Computed values

platinum palladium nickel silicide (Pt3Pd2Ni3Si4) (Pm), Ga-on-Si substitution (GaSi) (next to 2 Ni, 1 Pd and 4 Pt), site fraction 1/8 | GGA-PBE | substitution energy 0.43 eV
yttrium aluminum nitride (YAlN2) (P3m1) | GGA-PBEsol | volume per atom 14.0 A^3/atom
potassium zinc phosphide (K4ZnP2) (R-3m), (11-20) face, slab thickness = 11.3 Å | HSE06 hybrid DFT | computed minimum direct band gap 1.114 eV
barium gallium vanadium oxide (Ba2GaVO6) (Fm-3m) | GGA-PBEsol | volume per atom 12.2 A^3/atom
ordered Ba0.5Sr0.5Pb3 (Fm-3m) | GGA-PBE | volume per atom 33.0 A^3/atom
Bi3SbSe3Te3 (P1), Sn substituting for Bi (site 1 of 3), 1 in 9 | SevenNet-0+D3(BJ) (machine-learned potential) | substitution energy -0.11 eV
(11-20) InGa2Sb2Bi surface (P3m1), slab thickness = 6.7 Å | GGA-PBEsol | vacuum work function 4.48 eV
WSSe (Pm) | r2SCAN+rVV10 | formation energy per atom -0.79 eV per atom
Nb-W compound NbW3 (Cmmm), (010) face, slab thickness = 9.0 Å | GGA-PBEsol | vacuum work function 4.80 eV
ordered Hf0.25Ti0.25Zr0.5O2 (I-42m), Nb-on-Hf substitution (NbHf), site fraction 1/5 | DFT-LDA (remark: doubtful: it includes the strain energy of another functional's geometry) | substitution energy 3.93 eV
magnesium cadmium zinc oxide (MgCdZn4O6) (Cm), (010) face, slab thickness = 15.1 Å | GGA-PBE | computed minimum direct band gap 1.167 eV
platinum palladium silicide (PtPdSi2) (Pmc21), (010) face, slab thickness = 18.0 Å | r2SCAN meta-GGA | E_surf 2.12 J/m^2